{"formula": "zinc blende cadmium monosulfide", "sg": "F-43m", "case": "(110)-oriented surface, 16.5 Å film", "xc": "GGA-PBE", "surface formation energy [J m⁻²]": 0.35}
{"formula": "GeSi2C2Sn", "sg": "P3m1", "case": "N substituting for C (next to 4 Si), 1 in 8", "xc": "DFT-LDA", "electronic DOS in a window of about ±0.4 eV centered on the Fermi energy [states/eV per atom]": 0.111}
{"formula": "Au₃Cu", "sg": "P4/mmm", "case": "Fe_Cu defect, 1 in 8", "xc": "GGA-PBEsol", "substitution energy E_sub [eV]": 0.65}
{"formula": "LiI", "sg": "P63mc", "case": "(10-10) surface, 4.0 Å film", "xc": "TPSS", "CBM depth below vacuum [eV]": 1.61, "experiment": "LiI (Fm-3m): electron affinity = 1.4 eV"}